| Formula | Space group | System | Functional | Remark | Calculated electronic band gap [eV] |
|---|---|---|---|---|---|
| InCoS2 | P63/mmc | - | MS2 | - | 0.00 |
| marcasite-type rhodium dinitride | - | - | HSE06 hybrid DFT | - | 0.00 |
| HfWS2Te2 | P3m1 | - | HSE03 | - | 0.00 |
| MoPd8 | I4/mmm | (001) biaxial strain, ε∥ = +1.5%, ε⊥ = 0 | HSE06 hybrid DFT | - | 0.00 |
| OsCl4 (osmium(IV) chloride) | Cmmm | - | HSE06 hybrid DFT | - | 1.99 |
| B2AsSb | R3m | - | DD-r²SCANH | - | 1.25 |
| NiCu6 | C2/m | uniaxially strained by +1.5% along [010] | HSE06 hybrid DFT | - | 0.00 |
| MgHg2Zn2Se5 | C2221 | - | HSE06 hybrid DFT | - | 1.17 |
| B4N2PSb | Cm | biaxially strained by -3% in the (100) plane | HSE06 hybrid DFT | - | 0.00 |
| LaBi2O4I | P4/mmm | - | GW (G0W0@r²SCAN) | - | 2.27 |
| Ag2S3 | R-3m | external pressure of 2.5 GPa | HISS | - | 0.00 |
| CaPdO3 | P63mc | - | HSE06 hybrid DFT | doubtful | 3.40 |